DFT results

Formula	Symmetry	Theory	Result
Na4P2S6	C2/m	r2SCAN shifted to the HSE06 gap	index of refraction at 589 nm for light polarized perpendicular to the ab-plane 2.00; refractive index for 589 nm light polarised parallel to the a-axis 2.11; n_b(589 nm) 2.15
Cs2PbO2	P-1	r2SCAN+rVV10	G 9.8 GPa; modulus of elasticity 25.6 GPa; ν 0.31; crystal density 6.07 g/cm³; bulk modulus B 21.4 GPa; universal elastic anisotropy index 0.61
C20H36N2O4	P-1	r2SCAN+rVV10	computed E_gap 3.5 eV
MgIrCuAl	F-43m	r²SCAN	average Bader volume per Mg atom 4.8 Å3; average Bader volume per Ir atom 29.1 Å3; average Bader volume per Cu atom 15.3 Å3; average Bader volume per Al atom 6.4 Å3
CsHSO4	P2_1/c	r²SCAN	number of electrons in occupied 2p states per O atom 4.9; occupied O 2p band centre relative to the VBM -2.69 eV
Sc3Pd4In4	Immm	r²SCAN	Sc 3d contribution to N(E_F) in states per eV per Sc atom 0.67; Pd 4d contribution to N(E_F) in states per eV per Pd atom 0.13; In 5s contribution to N(E_F) in states per eV per In atom 0.044; In 5p contribution to N(E_F) in states per eV per In atom 0.34
CsTlPbF6	P312	r²SCAN	minimum Tl–F interatomic distance 2.18 Å; minimum Pb–F interatomic distance 2.45 Å; minimum Cs–F interatomic distance 3.04 Å
Y2CoPt3Al4	P-4m2	r²SCAN	DOS at E_F with SOC 0.56 per eV per atom; cohesive energy E_c including the spin-orbit interaction 5.28 eV per atom
LaPtGe2	Immm	r²SCAN	La 5d contribution to N(E_F) in states per eV per La atom 0.37; La 4f contribution to N(E_F) in states per eV per La atom 0.080; Pt 5d contribution to N(E_F) in states per eV per Pt atom 0.16; Ge 4s contribution to N(E_F) in states per eV per Ge atom 0.028; Ge 4p contribution to N(E_F) in states per eV per Ge atom 0.24
Zr2Ta4Al3C3	C2/c	r²SCAN	average net Bader charge per Zr atom 1.58 e; average net Bader charge per Ta atom 1.01 e; average net Bader charge per Al atom -0.39 e; average net Bader charge per C atom -2.00 e
CuNi2(PO4)2	P21/c	r2SCAN+U	net spin moment 0.2 μ_B/atom
Cs2La2CeO6	C2/m	r²SCAN	average net Bader charge per Cs atom 0.83 e; average net Bader charge per La atom 2.08 e; average net Bader charge per Ce atom 2.28 e; average net Bader charge per O atom -1.35 e
Y2MgPtO6	R3	r2SCAN + SOC	valence-band spin-splitting energy 28 meV; coefficient α of the SOC-induced valence-band spin splitting 0.20 eV Å; spin splitting of the conduction band 1 meV; CB spin-splitting coefficient α 0.06 eV Å
HoIn	Pm-3m	r²SCAN	bulk modulus K 64 GPa
CaHf2Ir2	I4/mmm	r²SCAN	bulk modulus K 130 GPa
NiCuAs2	P-3m1	r²SCAN	resistivity–mean free path product along the worst axis 15.3 ×10⁻¹⁶ Ω m²
NiTi2Te4	C2/m	r²SCAN	G 34.9 GPa; modulus of elasticity 84.0 GPa; ν 0.20; crystal density 6.76 g/cm³; bulk modulus B 47.0 GPa; universal elastic anisotropy index 0.51
C22H17As	P2_1	r2SCAN+rVV10	principal EFG component V_zz at the As site -24.4 ×10²¹ V/m²; asymmetry parameter η of the As EFG tensor 0.08; As quadrupolar coupling magnitude 184 MHz; highest nuclear quadrupole resonance frequency of arsenic 91.9 MHz
Ga4SiSe7	Pc	r2SCAN + SOC	valence-band spin-splitting energy 2 meV; spin splitting of the conduction band 0.00 meV; CB spin-splitting coefficient α 0.16 eV Å
BaCa2MgCu	P4/mmm	r²SCAN	number of electrons per f.u. not assigned to any atom 0.25
Ag2Ge3Te4	C2/m	r2SCAN+rVV10 shifted to the HSE06 gap	static refractive index n(0) 5.27; high-frequency dielectric constant 27.8; RI at 589 nm 4.70; long-wavelength refractive-index anisotropy 1.798; Δn(589 nm) 0.298; direct absorption onset at α = 1 μm⁻¹ 1.13 eV
Sb2S3	P-1	r2SCAN+rVV10	elastic constant C44 7.8 GPa; elastic constant C55 4.2 GPa; elastic constant C66 13.1 GPa; elastic constant C14 -0.2 GPa; elastic constant C15 -1.9 GPa; elastic constant C16 -1.3 GPa
RbOsIrP2	I-4m2	r²SCAN	average Bader volume per Rb atom 26.3 Å3; average Bader volume per Os atom 19.1 Å3; average Bader volume per Ir atom 19.9 Å3; average Bader volume per P atom 21.1 Å3
Sr3Fe2MoO9	P-3m1	r2SCAN+U shifted to the HSE06 gap	direct absorption onset at α = 1 μm⁻¹ 3.19 eV; computed blueshift of the absorption onset from the bandgap 0.23 eV; direct absorption onset at α = 10 μm⁻¹ 3.56 eV; direct absorption coefficient at 589 nm 0.00 per μm; theoretical maximum power conversion efficiency of a 0.5 μm thick solar cell from direct absorption 2.9 %